Simulation summary

Al3 C2 Ga5 O8 (P1, triclinic) | r²SCAN (remark: doubtful) | hole effective mass m_h* harmonically averaged over directions: 6.740 m₀
Al3 Ga4 N1 P6 (R3m, rhombohedral) | HSE06 | formation enthalpy: -0.52 eV atom⁻¹
ordered Zr₀.₅Ti₀.₅Br₄ (P2, monoclinic) | r2SCAN+D3(BJ) (remark: doubtful) | hole effective mass m_h* harmonically averaged over directions: 1.249 m₀
chalcopyrite ZnGeP₂, -1% biaxial strain in the (001) plane | r²SCAN | static k value: 12.1 [experiment: unstrained ZnGeP2 (chalcopyrite, I-42d): static permittivity = 11.48]
Ag1 Be1 Cu1 Sn1 Te4 (I4̄, tetragonal) | PET-OMat-S (machine-learned potential) | bulk modulus B_0: 45 GPa
NbCu3 (Pm-3m) | HSE06 (remark: without LO-TO splitting) | ω_max(Γ): 162 cm^-1
Cu6SnWS8 (F-43m) | HSE06 | formation enthalpy: -0.49 eV atom⁻¹
LaSe2 (C2/m) | r²SCAN | lowest ω_opt(Γ) (< 0 if imaginary): 56.70 cm^-1
C1 Ge3 Pb2 Ta2 (Pmm2, orthorhombic) | r²SCAN | formation enthalpy: 0.59 eV atom⁻¹
Ba2RuZnO6 (Fm-3m) | v2-sregTM (remark: not the ground state) | net spin moment: 0.20 μB/atom
Al1 B1 Ga2 N4 (P4̄2m, tetragonal), +0.75% shear strain between [100] and [001] | r²SCAN | average distance from each atom to its closest neighbor: 1.746 angstrom | shortest B–X distance (X in the first shell): 1.642 angstrom | longest B bond length in the first coordination shell: 1.650 angstrom
GaSb-I, at 4 GPa | GGA-PBEsol | bulk modulus B_0: 71 GPa [experiment: GaSb (F-43m) at ambient pressure: bulk modulus = 57.4 GPa (single crystal, 302 K, from single-crystal elastic constants)]
PtCu3 (Pm-3m), +3% uniaxial strain along [110], other dimensions held | HSE06 | D(E) averaged from about 0.2 eV below to about 0.2 eV above E_F: 0.278 states/eV per atom | average Fermi velocity: 8.585 10⁵ m/s | E_strained − E_unstrained: 8.125 meV/atom | uniaxial stress (tension positive): 6.429 GPa
Cd3Hg2SSe4 (R3m) | SevenNet-l3i5 (machine-learned potential) (remark: without LO-TO splitting) | ω_max(Γ): 247 cm^-1
Mo2 N5 Nb2 Ti1 (P3m1, trigonal) | PET-OMAD-S (machine-learned potential) | atomic volume: 10.1 Å³/atom
Mn2PtGe (P4/mmm), -3.6% uniaxial strain along [100] | HSE06 | lowest ω_opt(Γ) (< 0 if imaginary): 85.90 cm^-1
ordered Sn₀.₄Si₀.₄Ge₀.₂ (R3m, rhombohedral), -0.8% uniaxial strain along [0001] | r²SCAN | atomic volume: 26.2 Å³/atom
Co1 In2 (P4/mmm, tetragonal) | HSE06 (remark: doubtful: it includes the strain energy of another functional's geometry) | formation enthalpy: 0.17 eV atom⁻¹
TiAuIn (F-43m) | LDA | elastic constant C44: 52.09 GPa | polycrystalline Poisson's ratio ν (Hill average): 0.349 | polycrystalline longitudinal sound velocity: 4.369 km s⁻¹ | transverse wave speed c_T in a polycrystalline solid: 2.105 km s⁻¹ | θ_D^el: 260.0 K
K3NaSiCN4 (Cm) | r²SCAN | atomic volume: 18.9 Å³/atom
Ba2 Br3 H3 O3 Sr1 (R3, rhombohedral) | DD-r2SCANH | calculated lowest direct bandgap: 7.143 eV
ordered LiSe₀.₇₅S₀.₂₅ (P3m1, trigonal), +5.4% shear strain between [0001] and [11-20] | GGA-PBEsol (remark: without LO-TO splitting) | ω_max(Γ): 343 cm^-1
Br2 Cl4 S1 Tl2 (I4/mmm, tetragonal) | LAK (remark: doubtful: the cell and its end members may not have kept one structure) | ΔH_mix relative to Tl₂SCl₆ (Fm3̄m) and Tl₂SBr₆ (Fm3̄m): 1.971 meV/atom
Ni2 Pd1 W1 (I4̄m2, tetragonal) | HSE06 (remark: without LO-TO splitting) | ω_max(Γ): 275 cm^-1